DFT results

compound, symmetry, case, theory, remark, result
trigonal CaCu2S2, No. 164, -, r2SCAN+rVV10, -, net magnetization 0.0 μ_B/atom
orthorhombic HfTi2N2, No. 71, Se interstitial (Se_i), r²SCAN, -, binding energy of an extra selenium atom to the host lattice -0.25 eV; relaxation volume of one Se interstitial 14.1 Å³; net cell magnetic moment change ΔM for one added Se atom 0.00 μ_B
perovskite DyVO3, -, -, r2SCAN+U, 4f moments left out, magnetization 0.00 T; magnetic energy difference ΔE = E_other − EFM (lowest-energy other order) -27 meV per magnetic atom
tetragonal ZrPd5Ge, No. 123, -, r²SCAN, -, volume per atom 16 Å3/atom
monoclinic Ta2Nb5W5, No. 12, (40-1) face, r²SCAN, -, work function 4.4 eV
monoclinic In2SiTe6, No. 15, -, HSE06, -, "calculated smallest direct band-gap energy Eg,dir 1.44 eV; calculated E_gap with SO coupling 1.34 eV"
tetragonal ScTiAs2, No. 123, no spin, r²SCAN, -, volume per atom 19 Å3/atom
cubic TiV2O4, No. 227, -, r2SCANh, -, calculated band gap 1.8 eV
YIn(PO4)2, I-4m2, -, r2SCAN+rVV10, -, density ρ 4.77 g/cm³; formation energy with respect to competing phases 23 meV/atom; atomization energy per atom 5.88 eV/atom
triclinic Li3TlNb8O22, No. 1, -, r²SCAN, -, electronic dielectric permittivity εel (r2SCAN meta-GGA) 5.44
orthorhombic Nb2Pd3Se8, No. 55, -, r²SCAN, -, density ρ 6.19 g/cm³; formation energy with respect to competing phases -44 meV/atom; atomization energy per atom 4.22 eV/atom
monoclinic Sb2AsS2, No. 12, -, evGW0, -, calculated band gap 0.7 eV
tetragonal La16VSi11, No. 81, (211) face, r²SCAN, -, surface energy σ 0.9 J m⁻²
orthorhombic ThOs2SiC, No. 63, -, r2SCAN+rVV10, -, K0 234 GPa
monoclinic MgSbF5, No. 14, (010) face, r2SCAN+rVV10, about 1.0 eV more on a face of like energy, semilocal EA 1.14 eV; ionization energy (IE) calculated with a semilocal XC functional 5.80 eV
skutterudite Sn3Ir2Te3, No. 148, -, "the study of doping limits (r2SCAN+rVV10, against HSE06's band edges)", -, CBM energy minus n-type Fermi-level pinning energy 0.22 eV; p-type pinning energy relative to the VBM -0.59 eV
BaZrTe3, Pnma, "temperature: 300, doping: 20", scattering in proportion to the density of states in r2SCAN with spin-orbit coupling, -, Seebeck coefficient α with DOS-proportional scattering at an n-type carrier density of 10²⁰ cm⁻³ and 300 K -63 μV/K; Seebeck coefficient α at 300 K for 10²⁰ cm⁻³ hole doping with relaxation time τ ∝ 1/DOS 103 μV/K
rhombohedral YBiTe3, No. 160, (11-20) face, the study of adsorption in HSE06+D4 (starting from r2SCAN+rVV10's structures), -, energy of adsorption of CO from the D4-corrected HSE06 hybrid functional -0.71 eV
tetragonal Be2SnSiAs4, No. 82, Ge substitutional on As (Ge_As), "the study of a defect (r2SCAN, along one configuration coordinate)", -, Huang–Rhys parameter S of the defect center 2.9; acceptor emission bandwidth at RT 0.24 eV
LiYbSb, Pnma, -, r2SCAN+rVV10, -, K0 43 GPa
tetragonal Zr4NiP, No. 124, -, GGA-PBEsol, -, volume per atom 18 Å3/atom
monoclinic VRuP2, No. 11, -, r²SCAN, -, formation enthalpy -0.7 eV/atom
orthorhombic MnPd3Cu4, No. 25, -, r²SCAN, -, volume per atom 13 Å3/atom
Na2Ca3Cl8, R-3m, -, r²SCAN, -, net magnetization 0.0 μ_B/atom